A neutral vacancy on the F sublattice in TlNiGaF6 in No. 149 (27-atom simulation cell) was studied in DFT (r2SCAN), where its net spin magnetic moment per cell equals 5 μB and its largest atomic spin magnetic moment equals 1.758 μB.
A Sb-on-Se substitution (next to 2 Ba, 1 Ca and 3 Sr) in ordered Ba0.25Sr0.5Ca0.25Se in No. 10 (1 out of 16) was studied in r2SCAN+D3(BJ)-ATM, where its net spin magnetic moment per cell equals 1 μB and its largest atomic spin magnetic moment equals 0.516 μB.
A neutral vacancy on the Mn sublattice (6-fold site) in Mn2RhSe4 in No. 1 (35-atom simulation cell) was studied in DFT (PBEsol) (remark: doubtful: the result may have an error that comes from the set-up or the analysis), where its net spin magnetic moment per cell equals 2.579 μB.
A neutral native F interstitial in ScMoO4F in No. 12 (28-atom simulation cell) was studied in DFT (PBEsol), where its net spin magnetic moment per cell equals 1 μB and its largest atomic spin magnetic moment equals 0.202 μB.
Within DFT (r2SCAN), a Pb-on-In substitution in K2NaInBr4 in No. 10 (1 out of 4) is found to have a net spin magnetic moment per cell of 1 μB and a largest atomic spin magnetic moment of 0.420 μB.
Bi substituting for Ca in CaF2 in Fm-3m (1 in 16) was studied in DFT (LDA), where its net spin magnetic moment per cell equals 1 μB and its largest atomic spin magnetic moment equals 0.312 μB.
Within TASK, a neutral H interstitial in GaBP2 in No. 115 (32-atom simulation cell) is found to have a net spin magnetic moment per cell of 1 μB and a largest atomic spin magnetic moment of 0.305 μB.
A neutral H vacancy in LiH3N3C3O3Cl in R3m (28-atom cell) was studied in r2SCAN-L, where its net spin magnetic moment per cell equals 1 μB and its largest atomic spin magnetic moment equals 0.415 μB.
A Bi-on-Se substitution (3-fold site) in a sheet of SbSe2 (1 out of 48) was studied in DFT (r2SCAN), where its net spin magnetic moment per cell equals 1 μB and its largest atomic spin magnetic moment equals 0.230 μB.
NbGa5Se9 in No. 1 (middle pair) was studied in DFT (PBEsol), where its net spin magnetic moment per cell equals 3.996 μB, its largest atomic spin magnetic moment equals 1.053 μB and its defect pairing energy (negative when pairing is favourable) equals 0.006 eV.
Mn substituting for Zn (site 1 of 2) in MgCd3Zn2O6 in Cm (1 in 4) was studied in r2SCAN+rVV10, where its net spin magnetic moment per cell equals 4.958 μB and its largest atomic spin magnetic moment equals 4.061 μB.
A neutral vacancy on the Rb sublattice (9-fold site) in Rb2PdSSe in No. 36 (30-atom simulation cell) was studied in DFT (PBEsol) (remark: doubtful: the moment doesn't fit the electron count, so bands are partly filled on this k-mesh), where its net spin magnetic moment per cell equals 0.638 μB and its largest atomic spin magnetic moment equals 0.079 μB.
Within DFT (r2SCAN), a Mn-on-Ni substitution in KNa2NiO2 in No. 139 (1 out of 5) is found to have a net spin magnetic moment per cell of 8 μB.
Neutral As on the Zn site in CaZnAsH in No. 166 (56-atom simulation cell) was studied in r2SCAN+D3(BJ), where its net spin magnetic moment per cell equals 1 μB and its largest atomic spin magnetic moment equals 0.141 μB.
Within DFT (r2SCAN), a neutral vacancy on the B sublattice (site 2 of 2) in Ca4LuB3O10 in No. 8 (36-atom simulation cell) is found to have a net spin magnetic moment per cell of 1 μB and a largest atomic spin magnetic moment of 0.456 μB.
Eu substituting for Gd in GdNbO4 in C2/c (1 in 4) was studied in DFT (PBEsol), where its net spin magnetic moment per cell equals 27 μB and its largest atomic spin magnetic moment equals 6.874 μB.